At the PBEsol level, InNi<sub>2</sub>La<sub>2</sub> [P4/mbm] (sheared by +1.12% between the [100] and [001] axes) shows a mean distance to the closest neighbouring atom of 2.777 Å, a minimum first-shell distance around Ni of 2.573 Å and a longest Ni–neighbour distance in the first coordination sphere of 2.987 Å.
According to r2SCAN, SnZrPb<sub>2</sub>Se<sub>6</sub> [Cm] (sheared by +0.75% between the [100] and [010] axes) has a mean distance to the closest neighbouring atom of 2.595 Å, a minimum first-shell distance around Sn of 2.479 Å and a longest Sn–neighbour distance in the first coordination sphere of 2.630 Å.
At the PBEsol level, an atomically thin sheet of GeSb<sub>2</sub>S<sub>2</sub>Te<sub>2</sub> shows a mean distance to the closest neighbouring atom of 2.792 Å, a vertical height h between the lowest and highest atoms of 10.30 Å, a lattice constant a of 4.014 Å and an average distance from the Sb site to its 6 nearest neighbors of 2.847 Å.
At the PBEsol level, NbTaK<sub>2</sub>O<sub>6</sub> [Pm] (-2.25% (001) biaxial strain, out-of-plane dimension fixed) shows a mean distance to the closest neighbouring atom of 2.082 Å, a minimum first-shell distance around K of 2.721 Å and a longest K–neighbour distance in the first coordination sphere of 2.872 Å.